## Al1 Ni2 in I4/mmm
LAK results
volume: 11.7 Å3/atom